DFT results

1. single Re atom on freestanding pristine monolayer MoS2 in the 1H phase: r2SCAN+rVV10 (remark: this method missed its lab check; the top is a crossing of two electronic states) transition-state energy for passing through the sheet, relative to bulk Re 7.77 eV